RbFeTi2O6 (Cmcm) by r²SCAN -> enthalpy of formation -2.74 eV atom⁻¹
Pd2PtAg (R-3m) by r²SCAN -> enthalpy of formation -0.03 eV atom⁻¹
CsYV2O7 (R3m) by r²SCAN -> enthalpy of formation -2.92 eV atom⁻¹
LaPt2Ge2 (I4/mmm) by r²SCAN -> enthalpy of formation -0.93 eV atom⁻¹